First-principles data

At the SCAN level, a neutral nitrogen vacancy defect (next to 4 Ga) in ordered In0.2Ga0.8N (space group I-4) (30-atom cell, from the pure elements) (remark: doubtful: it includes the strain energy of another functional's geometry) shows a defect formation enthalpy ΔH_f of 4.11 eV.
At the PET-OMAD-S (machine-learned potential) level, a neutral gold vacancy defect (site 3 of 3) in Au5 Cu1 Sn6 (space group R-3) (24-atom cell, from the pure elements) shows a defect formation enthalpy ΔH_f of 0.73 eV.
At the DFT-PBE level, a neutral Al vacancy (site 4 of 5) in In2GaAl5N8 (space group P3m1) (48-atom cell, from the pure elements) shows a defect formation enthalpy ΔH_f of 8.12 eV.
At the RPBE level, a neutral oxygen vacancy defect (site 4 of 4) in ordered Hf0.75Zr0.25O2 (space group P2/m) (24-atom cell, from the pure elements) (remark: doubtful: it includes the strain energy of another functional's geometry) shows a defect formation enthalpy ΔH_f of 6.60 eV.
At the SCAN level, a neutral Cd interstitial in CdO (space group Fm-3m) (32-atom cell, O-rich) (remark: doubtful: it includes the strain energy of another functional's geometry) shows a defect formation enthalpy ΔH_f of 7.47 eV.
According to DFT-PBEsol, neutral tantalum on the ruthenium site in Ru2 Ta1 Ti1 (space group P4/mmm) (32-atom cell, from the pure elements) has a defect formation enthalpy ΔH_f of 0.36 eV.
According to DFT-PBEsol, a neutral tellurium vacancy defect in ordered In0.5Ga0.5Te (space group R-3m) (28-atom cell, from the pure elements) has a defect formation enthalpy ΔH_f of 1.58 eV.
According to DFT-r2SCAN, a neutral Si vacancy (next to 6 Ni, 1 Pd and 2 Ru) in Ru4PdNi3Si4 (space group Pm) (24-atom cell, from the pure elements) has a defect formation enthalpy ΔH_f of 3.40 eV.
At the SevenNet-0 (machine-learned potential) level, a neutral silicon vacancy defect in silicon carbide (SiC) (space group I-4m2) (under +1% of biaxial strain in the (001) plane, 32-atom cell, Si-rich) shows a defect formation enthalpy ΔH_f of 7.76 eV.
According to PET-OMat-S (machine-learned potential), a neutral Nb vacancy in ScNbSi4 (space group I4/mmm) (24-atom cell, from the pure elements) has a defect formation enthalpy ΔH_f of 2.18 eV.
According to revPBE, a neutral S interstitial in CdHgS2 (space group P3m1) (36-atom cell, from the pure elements) (remark: doubtful: it includes the strain energy of another functional's geometry) has a defect formation enthalpy ΔH_f of 1.99 eV.
According to PET-OMat-S (machine-learned potential), a neutral silicon vacancy defect (site 2 of 4) in Co1 Ni1 Si4 (space group P-1) (36-atom cell, from the pure elements) has a defect formation enthalpy ΔH_f of 1.89 eV.
At the PET-OMat-S (machine-learned potential) level, neutral rhodium on the iridium site (site 2 of 2) in Ir3 O8 Rh1 (space group Cmmm) (24-atom cell, from the pure elements) shows a defect formation enthalpy ΔH_f of -0.23 eV.
At the PBE+D3(BJ) level, neutral zinc on the magnesium site in ordered Mg0.75Zn0.25O (space group Pm-3m) (32-atom cell, from the pure elements) (remark: doubtful: it includes the strain energy of another functional's geometry) shows a defect formation enthalpy ΔH_f of 3.06 eV.
At the DFT-PBEsol level, a neutral interstitial hydrogen atom in C2 Si1 Ta1 (space group P3m1) (36-atom cell, from the pure elements) shows a defect formation enthalpy ΔH_f of 0.72 eV.
According to revPBE, a neutral nitrogen vacancy defect (next to 3 Sc and 3 Y) in Al1 N3 Sc1 Y1 (space group P3m1) (24-atom cell, from the pure elements) (remark: doubtful: it includes the strain energy of another functional's geometry) has a defect formation enthalpy ΔH_f of 3.56 eV.
According to PET-OMat-S (machine-learned potential), a neutral nitrogen vacancy defect (next to 1 Ge and 2 Si) in ordered Ge0.5Si2.5N4 (space group I-4) (28-atom cell, from the pure elements) has a defect formation enthalpy ΔH_f of 3.60 eV.
According to vdW-DF-cx, a neutral Si vacancy (site 1 of 10) in SnGeSi10 (space group Cm) (36-atom cell, from the pure elements) (remark: doubtful: it includes the strain energy of another functional's geometry) has a defect formation enthalpy ΔH_f of 2.02 eV.
At the PET-OMat-S (machine-learned potential) level, a neutral phosphorus interstitial in copper thiophosphate (Cu3PS4) (space group Pmn21) (32-atom cell, from the pure elements) shows a defect formation enthalpy ΔH_f of 1.93 eV.
At the PET-OMat-S (machine-learned potential) level, a neutral Pb-on-Ti antisite in tetragonal PbTiO3 (space group P4mm) (under +2% of biaxial strain in the (001) plane, 40-atom cell, from the pure elements) (remark: doubtful: it relaxed to a cell whose proportions differ from the given one's by over 8%) shows a defect formation enthalpy ΔH_f of 7.20 eV.
According to r2SCAN+D3(BJ), a neutral hafnium vacancy defect in Hf1 Pt1 S4 (space group C2/m) (36-atom cell, from the pure elements) has a defect formation enthalpy ΔH_f of 7.82 eV.
According to PBE+D3, a neutral fluorine vacancy defect in perovskite potassium magnesium trifluoride (40-atom cell, from the pure elements) (remark: doubtful: it includes the strain energy of another functional's geometry) has a defect formation enthalpy ΔH_f of 7.52 eV.
According to SevenNet-l3i5 (machine-learned potential), a neutral Hf vacancy (site 1 of 2) in Hf3NbO8 (space group Pmm2) (24-atom cell, from the pure elements) has a defect formation enthalpy ΔH_f of 9.68 eV.
At the SevenNet-l3i5 (machine-learned potential) level, a neutral scandium vacancy defect (site 1 of 3) in Al1 C2 Ga1 Sc6 (space group P4/mmm) (30-atom cell, from the pure elements) shows a defect formation enthalpy ΔH_f of 3.52 eV.
At the MACE-MPA-0 (machine-learned potential) level, a neutral O interstitial in LiAg3O2 (space group Ibam) (24-atom cell, from the pure elements) shows a defect formation enthalpy ΔH_f of 0.69 eV.
According to MACE-MPA-0+D3(BJ) (machine-learned potential), a neutral indium vacancy defect (site 2 of 4) in As7 Ga3 In4 (space group Cm) (42-atom cell, from the pure elements) has a defect formation enthalpy ΔH_f of 2.21 eV.
At the DFT-PBE level, a neutral tungsten vacancy defect in Si4 Ta1 W1 (space group C2/m) (36-atom cell, from the pure elements) shows a defect formation enthalpy ΔH_f of 3.73 eV.
At the DFT (LDA) level, a neutral interstitial copper atom in As1 Ga1 In1 Sb1 (space group P3m1) (36-atom cell, from the pure elements) (remark: doubtful) shows a defect formation enthalpy ΔH_f of 1.32 eV.
According to DFT (LDA), a neutral Ga vacancy in GaAlNAs (space group R3m) (28-atom cell, from the pure elements) (remark: doubtful: it includes the strain energy of another functional's geometry) has a defect formation enthalpy ΔH_f of 0.16 eV.
According to PBE+D3(BJ), a neutral molybdenum vacancy defect in Mo1 S3 Se1 W1 (space group P3m1) (24-atom cell, from the pure elements) has a defect formation enthalpy ΔH_f of 5.83 eV.
According to MACE-MPA-0 (machine-learned potential), a neutral Se vacancy (next to 3 W) in TaWS2Se2 (space group P3m1) (24-atom cell, from the pure elements) (remark: doubtful: it includes the strain energy of another functional's geometry) has a defect formation enthalpy ΔH_f of 2.28 eV.
At the LAK level, a neutral interstitial oxygen atom in ordered Hf0.25Ti0.75N (space group Pm-3m) (32-atom cell, from the pure elements) (remark: doubtful: it includes the strain energy of another functional's geometry) shows a defect formation enthalpy ΔH_f of 1.26 eV.